formula; symmetry; system; theory; result
W5Pt; Cmmm, #65; -; HISS; density of states within about 0.2 eV of the Fermi level 0.498 states/eV per atom
Mo2GaC; P-6m2, #187; -; SCAN+rVV10; "density of states within about 0.2 eV of the Fermi level 0.557 states/eV per atom; mean Fermi velocity 3.872 10⁵ m/s; energy relative to the R3m structure 57.07 meV/atom"
YGa3Al2; P-3m1, #164; -; MS2; density of states within about 0.2 eV of the Fermi level 0.202 states/eV per atom
Ta3AuZn2; P4/mmm, #123; on the lattice of Ta3CuZn2; DFT-PBEsol; density of states within about 0.2 eV of the Fermi level 0.461 states/eV per atom
AgCuAl2; Cmme; on the lattice of IrCuAl2; MS1; density of states within about 0.2 eV of the Fermi level 0.308 states/eV per atom
SrSnN; P4/nmm, #129; -; optB88-vdW; density of states within about 0.2 eV of the Fermi level 0.213 states/eV per atom
Zr2S; P63/mmc, #194; +1.5% uniaxial strain along [0001], other dimensions held; r²SCAN+SOC; "density of states within about 0.2 eV of the Fermi level 0.426 states/eV per atom; energy relative to the unstrained cell 3.813 meV/atom; uniaxial stress, positive in tension 3.844 GPa"
Y2ScGaN; P4/mmm, #123; -; DFT-r2SCAN; "density of states within about 0.2 eV of the Fermi level 0.440 states/eV per atom; Drude plasma energy (mean over directions) 3.113 eV; Drude plasma energy (in the basal plane) 3.136 eV; Drude plasma energy (along c) 3.068 eV; resistivity times mean free path, ρλ (mean over directions) 20.99 10⁻¹⁶ Ω m²; resistivity times mean free path, ρλ (in the basal plane) 20.87 10⁻¹⁶ Ω m²"